Computed values

With DFT (PBE), we obtain for As1 Ca4 I2 P1(010) surface [#12] (film 6.5 angstroms in thickness) a γ_surf of 0.70 J/m².
Calculations on Hf1 Se4 Zr1(112̄0) surface [#166] (film 7.4 angstroms in thickness) with DFT (PBE) (remark: doubtful: it includes the strain energy of another functional's geometry) yield a γ_surf of 0.24 J/m².